Calculations on CTi<sub>3</sub> (space group Pnma) with LDA (remark: doubtful: it includes the strain energy of another functional's geometry) yield a formation energy from the elements of -0.45 eV per atom.

Calculations on CdSnSTe (space group P2/m) with PET-OMAD-S (machine-learned potential) yield a formation energy from the elements of -0.35 eV per atom.

With PBEsol, we obtain for RbAuTeSe2 (space group C2/c) a formation energy from the elements of -0.43 eV per atom.

Calculations on perovskite ErNiO<sub>3</sub> (space group Pnma) with PBE+U yield a formation energy from the elements of -2.53 eV per atom.

Calculations on GeLa<sub>2</sub>Pd<sub>4</sub>Sb<sub>3</sub> (space group P-4m2) with mBEEF yield a formation energy from the elements of -1.07 eV per atom.

Calculations on PdNi2Si6 (space group I4/mmm) with MS2 (remark: doubtful: it includes the strain energy of another functional's geometry) yield a formation energy from the elements of -0.13 eV per atom.

With MACE-MPA-0 (machine-learned potential), we obtain for BaNbO<sub>6</sub>SrTa (space group F-43m) a formation energy from the elements of -2.96 eV per atom.

With PET-OMat-S (machine-learned potential), we obtain for Nb<sub>2</sub>PtSe<sub>6</sub> (space group C2/m) (remark: doubtful: it includes the strain energy of another functional's geometry) a formation energy from the elements of -0.62 eV per atom.

Calculations on Cl<sub>2</sub>Xe (space group I4/mmm) with r2SCAN+D3(BJ) yield a formation energy from the elements of -0.08 eV per atom.

With r2SCAN, we obtain for AgI<sub>4</sub>V (space group C2) (remark: doubtful: it includes the strain energy of another functional's geometry) a formation energy from the elements of -0.67 eV per atom.

With r2SCAN, we obtain for Fe3Co4Sn2 (space group P-3m1) (remark: doubtful: it includes the strain energy of another functional's geometry) a formation energy from the elements of -0.02 eV per atom.

With rVV10, we obtain for Au<sub>2</sub>GaInSe<sub>2</sub>Te<sub>2</sub> (space group C2) (remark: doubtful: it includes the strain energy of another functional's geometry) a formation energy from the elements of -0.18 eV per atom.

Calculations on MoRu<sub>2</sub>Zn (space group Fm-3m) with SCAN yield a formation energy from the elements of -0.13 eV per atom.

When NbSi2 (P6222) is measured, the formation enthalpy is -0.477 eV/atom (298 K). With PBEsol, we obtain for C11b NbSi<sub>2</sub> a formation energy from the elements of -0.56 eV per atom.

With r2SCAN, we obtain for AsC<sub>2</sub>SeZr<sub>4</sub> (space group P-6m2) a formation energy from the elements of -1.30 eV per atom.

With PBEsol, we obtain for F<sub>6</sub>Na<sub>2</sub>Te (space group P-31m) (P-31m order with 33% unlike pairs) a formation energy from the elements of -2.06 eV per atom.